Calculated properties

crystal; system; functional; remark; base-10 logarithm of the defect diffusivity in cm²/s at 100 °C, Fermi energy at the conduction band edge, with trapping at charge -1; base-10 logarithm of the defect diffusivity in cm²/s at 200 °C, Fermi energy at the conduction band edge, with trapping at charge -1; base-10 logarithm of the defect diffusivity in cm²/s at 300 °C, Fermi energy at the conduction band edge, with trapping at charge -1; base-10 logarithm of the defect diffusivity in cm²/s at 400 °C, Fermi energy at the conduction band edge, with trapping at charge -1
interstitial H in a-InGaZnO4 at a reduced density of 4.75 g/cm³; sample #6, 168 atoms; HSE06 (relaxed in HSE06) + transition-state theory with r2SCAN prefactors; "a learned potential made the glass; the activation energy is too high, to judge by measurements"; -20.9; -16.8; -14.2; -12.3